DFT results

a-SiO2 surface at a coverage of 4.1 OH/nm², band of the C-C stretch of CH bonded to two C and Hf (the lower in wavenumber of 2 such; one mode per cell) at the reacting site before the step O-H* + O-Hf(C5H5)(NMe2)2* → (O)2Hf(C5H5)(NMe2)* + HNMe2 (earlier: HfCp(NMe2)3 binds at O-H and loses NMe2 as HNMe2), cell area 1.5 nm² by rev-vdW-DF2 (remark: not checked against measurements; one small patch, and a learned potential made the glass) → IR band intensity per simulation cell (electric field along the surface normal) 0.1 km/mol
hydroxylated α-Al2O3(0001) surface with 15.3 bridging OH groups per nm², band of the O-H stretch of hydrogen-bonded OH bonded to two Al and Ru (one mode per cell) at the reacting site after the step Ru(dmbd)(CO)3 → Ru(dmbd)(CO)2* + CO (dmbd = 2,3-dimethylbutadiene), cell area 1.4 nm² by PBEsol (remark: not checked against measurements; the product may have lower forms) → IR band intensity per simulation cell (electric field along the surface normal) 24 km/mol
clean Ru(0001), band of the antisymmetric C-H stretch of CH3 bonded to In (4 modes per cell) at the reacting site after the step InMe3 → InMe2* + Me*, cell area 1.0 nm² by rev-vdW-DF2 (remark: not checked against measurements; the product may have lower forms) → IR band intensity per simulation cell (electric field along the surface normal) 8.0 km/mol
aminated monoclinic HfO2(001), with 3.8 bridging NH2 and 3.8 bridging OH per nm², band of the bend of OH bonded to two Hf (the 3rd highest in wavenumber of 3 such; 2 modes per cell) at the reacting site after the step N-H* + HfCl4 → N-HfCl3* + HCl, 1.1 nm² cell by rev-vdW-DF2 (remark: not checked against measurements; the product may have lower forms) → IR band intensity per simulation cell (electric field along the surface normal) 25 km/mol
clean Mo(110), band of the rock of CH3 bonded to Si (mixed with the rock of CH3 bonded to Mo and Si; the lower in wavenumber of 2 such; one mode per cell) at the reacting site before the step Cl* + SiMe3* → SiMe3Cl (earlier: SiMe3Cl dissociates at its bond to Cl), cell area 1.1 nm² by PBEsol (remark: not checked against measurements) → IR band intensity per simulation cell (electric field along the surface normal) 2.3 km/mol
Si(110) with adsorbed H covering the rest of the surface, band of the bend of SiH bonded to three Si (4 modes per cell) at the reacting site after the step SiH2Cl2(g) → SiH2Cl* + Cl* (at two bonded surface atoms (bare Si and bare Ge)), cell area 1.3 nm² by PBEsol (remark: not checked against measurements; the product may have lower forms; rough, from few k-points) → in-plane IR intensity per cell (x + y) 1100 km/mol
β-Si3N4(10-10) (NH2: 4.5 nm⁻², NH: 4.5 nm⁻²), band of the C-H stretch of CH3 bonded to N (the higher in wavenumber of 2 such; one mode per cell) at the reacting site after the step N-H* + Hf(NMe2)4 → N-Hf(NMe2)3* + HNMe2, cell area 1.3 nm² by r²SCAN+rVV10 (remark: not checked against measurements; the product may have lower forms) → IR band intensity per simulation cell (electric field along the surface normal) 5.0 km/mol
a-InGaZnO4 surface at a coverage of 6.9 OH/nm², band of the bend of OH bonded to Ga and In (the lower in wavenumber of 2 such; one mode per cell) at the reacting site before the step O-H* + O-MoO2Cl* → (O)2MoO2* + HCl (earlier: MoO2Cl2 binds at O-H and loses Cl as HCl), cell area 1.2 nm² by rev-vdW-DF2 (remark: not checked against measurements; one small patch, and a learned potential made the glass) → IR band intensity per simulation cell (electric field along the surface normal) 1.9 km/mol